reaction Mo(PhEt)* → Mo* + PhEt* on Mo(110) precovered with 8.0 O per nm², 1.12 nm² cell, PhEt: ethylbenzene; RPBE//rev-vdW-DF2 (remark: the clean surface was searched harder than the layer; only an estimate, as no saddle converged; it binds differently on the clean surface); transition-state energy relative to that on the clean surface, both referenced to the gas phase 1.54 eV